[PBEsol] ZrTiPd2Si2 [R3m]: lowest optical phonon frequency at Γ (imaginary shown as negative) = 100.4 cm⁻¹
[SevenNet-0 (machine-learned potential)] Y4SnPTe2 [P2/m]: lowest optical phonon frequency at Γ (imaginary shown as negative) = 52.74 cm⁻¹
[PET-OMat-S (machine-learned potential)] AlCr8 [I4/mmm]: lowest optical phonon frequency at Γ (imaginary shown as negative) = 178.6 cm⁻¹
[SevenNet-0 (machine-learned potential)] RhYbLiSb [F-43m]: lowest optical phonon frequency at Γ (imaginary shown as negative) = 87.84 cm⁻¹
[PBEsol] hexagonal close-packed rhodium metal: lowest optical phonon frequency at Γ (imaginary shown as negative) = 156.9 cm⁻¹
[PET-OMat-S (machine-learned potential)] Ga4Y3N7 [R3m]: lowest optical phonon frequency at Γ (imaginary shown as negative) = -227.2 cm⁻¹
[PET-OMat-S (machine-learned potential)] NiPtBa4 [C2/m]: lowest optical phonon frequency at Γ (imaginary shown as negative) = 36.74 cm⁻¹
[PBEsol] Ta2CoZn [P4/mmm]: lowest optical phonon frequency at Γ (imaginary shown as negative) = 100.4 cm⁻¹